First-principles data

With r²SCAN+rVV10, we obtain for the cubic antiperovskite Ca3PN (110)/tetragonal CuInS2 (110) interface an interfacial work of separation of 1.21 J/m², a minimum distance across the interface d_min of 2.13 Å and a dipole-induced potential shift at the interface of -3.33 eV.
With r²SCAN+rVV10, we obtain for P42/mnm MgH2(101) on I-42d CuInSe2(110), fit 2 an interfacial work of separation of 0.702 J/m², a minimum distance across the interface d_min of 1.60 Å and a dipole-induced potential shift at the interface of -0.782 eV.
Calculations on the D8m W5Si3 (110)/face-centered cubic Au (110) interface with r²SCAN+rVV10 yield an interfacial work of separation of 3.31 J/m², a minimum distance across the interface d_min of 2.49 Å and a contact potential difference (CPD) of -0.466 eV.
Calculations on the tetragonal Cu2ZnGeS4 (001)/cubic ZnS (100) interface with r²SCAN+rVV10 yield an interfacial work of separation of 1.39 J/m², a minimum distance across the interface d_min of 2.26 Å and a dipole-induced potential shift at the interface of -0.693 eV.
Calculations on Pm-3m SrTiO3(100) on Fm-3m BaS(100) with r²SCAN+rVV10 yield an interfacial work of separation of 0.752 J/m², a minimum distance across the interface d_min of 2.48 Å and a dipole-induced potential shift at the interface of 0.678 eV.
With r²SCAN+rVV10, we obtain for P21/m HfS3(001) on F-43m TiPtSn(110) an interfacial work of separation of 1.24 J/m², a minimum distance across the interface d_min of 2.46 Å and a dipole-induced potential shift at the interface of 0.665 eV.
With r²SCAN+rVV10, we obtain for C2/m Pt3Si(110) on C2/c ZnSiO3(110) (remark: this method failed a lab check: work of separation) an interfacial work of separation of 1.41 J/m².
With r²SCAN+rVV10, we obtain for the monoclinic LaNbO4 (010)/ferroelectric orthorhombic HfO2 (210) interface an interfacial work of separation of 1.92 J/m², a minimum distance across the interface d_min of 2.14 Å and a dipole-induced potential shift at the interface of -0.0671 eV.
Calculations on the tetragonal CuAl2 (110)/face-centered cubic Al (111) interface with r²SCAN+rVV10 yield an interfacial work of separation of 2.03 J/m², a minimum distance across the interface d_min of 2.66 Å and a contact potential difference (CPD) of 0.364 eV.
With r²SCAN+rVV10, we obtain for the orthorhombic ZnCl2 (100)/orthorhombic GeSe (100) interface an interfacial work of separation of 0.393 J/m², a minimum distance across the interface d_min of 2.55 Å and a dipole-induced potential shift at the interface of 1.68 eV.
Calculations on the hexagonal AcCl3 (10-10)/hexagonal WSe2 (0001) interface with r²SCAN+rVV10 yield an interfacial work of separation of 0.178 J/m², a minimum distance across the interface d_min of 3.34 Å and a dipole-induced potential shift at the interface of 0.0899 eV.
With r²SCAN+rVV10, we obtain for the hexagonal Hf2S (0001)/CrVO4-type InVO4 (010) interface (remark: this method failed a lab check: work of separation) an interfacial work of separation of 4.22 J/m².
Calculations on P42/mnm MnO2(110) on F-43m ZnSe(110) with r²SCAN+rVV10 yield an interfacial work of separation of 0.447 J/m², a minimum distance across the interface d_min of 1.98 Å and a dipole-induced potential shift at the interface of 1.29 eV.
With r²SCAN+rVV10, we obtain for the tetragonal Ag2BaGeS4 (001)/cubic Tl2PtCl6 (100) interface an interfacial work of separation of 0.370 J/m², a minimum distance across the interface d_min of 3.11 Å and a dipole-induced potential shift at the interface of 0.201 eV.
With r²SCAN+rVV10, we obtain for the CrB-type TaB (111)/orthorhombic NbB (111) interface an interfacial work of separation of 7.12 J/m², a minimum distance across the interface d_min of 1.89 Å and a contact potential difference (CPD) of 0.190 eV.
Calculations on the 413 MAX phase AlTi4N3 (0001)/fcc Cu (110) interface, coincidence cell 4 with r²SCAN+rVV10 yield an interfacial work of separation of 4.25 J/m², a minimum distance across the interface d_min of 2.49 Å and a contact potential difference (CPD) of 0.404 eV.
With r²SCAN+rVV10, we obtain for R-3m AgScO2(01-12) on P21/c TaON(11-1) an interfacial work of separation of 1.63 J/m², a minimum distance across the interface d_min of 2.11 Å and a dipole-induced potential shift at the interface of -1.33 eV.
With r²SCAN+rVV10, we obtain for the tetragonal Cs2HgO2 (101)/orthorhombic SrHfO3 (010) interface, coincidence cell 2 an interfacial work of separation of 1.05 J/m², a minimum distance across the interface d_min of 2.13 Å and a dipole-induced potential shift at the interface of -3.47 eV.
With r²SCAN+rVV10, we obtain for P63/mmc Nd(0001) on P21/c Ag2SiS3(10-1) (remark: this method failed a lab check: work of separation) an interfacial work of separation of 1.98 J/m².
With r²SCAN+rVV10, we obtain for the monoclinic Pt3Si (11-1)/tetragonal InBi (102) interface an interfacial work of separation of 1.77 J/m², a minimum distance across the interface d_min of 2.61 Å and a contact potential difference (CPD) of 1.16 eV.
With r²SCAN+rVV10, we obtain for P63/mmc Ti(0001) on P63mc ZnO(11-20) (remark: this method failed a lab check: work of separation) an interfacial work of separation of 4.54 J/m².
With r²SCAN+rVV10, we obtain for Pnma Mg2SiO4(100) on P42/mnm MgF2(100) an interfacial work of separation of 1.57 J/m², a minimum distance across the interface d_min of 1.90 Å and a dipole-induced potential shift at the interface of -2.68 eV.
With r²SCAN+rVV10, we obtain for the half-Heusler YPtSb (110)/monoclinic TiS3 (10-1) interface an interfacial work of separation of 1.31 J/m², a minimum distance across the interface d_min of 2.45 Å and a dipole-induced potential shift at the interface of -1.03 eV.
Calculations on Pm-3n W(100) on R-3m B(01-12) with r²SCAN+rVV10 (remark: this method failed a lab check: work of separation) yield an interfacial work of separation of 5.18 J/m².
Calculations on the rhombohedral RbLaS2 (0001)/trigonal MgCl2 (0001) interface with r²SCAN+rVV10 yield an interfacial work of separation of 0.116 J/m², a minimum distance across the interface d_min of 3.34 Å and a dipole-induced potential shift at the interface of -0.125 eV.
With r²SCAN+rVV10, we obtain for the cubic ScAs (100)/tetragonal MgAs4 (101) interface (remark: this method failed a lab check: work of separation) an interfacial work of separation of 0.815 J/m².
Calculations on the cubic SrF2 (110)/cubic GaAs (110) interface with r²SCAN+rVV10 yield an interfacial work of separation of 0.652 J/m², a minimum distance across the interface d_min of 2.03 Å and a dipole-induced potential shift at the interface of -2.79 eV.
With r²SCAN+rVV10, we obtain for the tetragonal Zr3GeO8 (001)/trigonal CaSb2O6 (10-12) interface an interfacial work of separation of 1.68 J/m², a minimum distance across the interface d_min of 2.05 Å and a dipole-induced potential shift at the interface of -0.505 eV.
With r²SCAN+rVV10, we obtain for the tetragonal SnO2 (100)/tetragonal CuInSe2 (110) interface an interfacial work of separation of 0.691 J/m², a minimum distance across the interface d_min of 2.00 Å and a dipole-induced potential shift at the interface of 1.18 eV.
Calculations on the tetragonal LaCuOS (001)/hexagonal BeO (10-10) interface with r²SCAN+rVV10 yield an interfacial work of separation of 0.769 J/m², a minimum distance across the interface d_min of 2.05 Å and a dipole-induced potential shift at the interface of 0.165 eV.
With r²SCAN+rVV10, we obtain for the cubic SrTiO3 (100)/monoclinic Li3TaO4 (001) interface an interfacial work of separation of 1.26 J/m², a minimum distance across the interface d_min of 1.94 Å and a dipole-induced potential shift at the interface of 0.392 eV.
With r²SCAN+rVV10, we obtain for the orthorhombic Hf3AlN (001)/hexagonal ZnS (10-10) [4H polytype] interface (remark: this method failed a lab check: work of separation) an interfacial work of separation of 1.74 J/m².